Computed values

According to DFT (PBEsol), Mn2Co3Pt4Ni3 (P2/m, #10) has a lattice constant a of 5.252 Å, a lattice constant b of 2.658 Å and a lattice constant c of 11.00 Å. According to DFT (r2SCAN), ruthenium-site cadmium (CdRu) in B20 RuGe (1/16 substitution) has a lattice constant a of 4.879 Å, a mean distance from the doped site to its 13 nearest neighbours of 2.843 Å and a change in volume per atom of 1.555 %.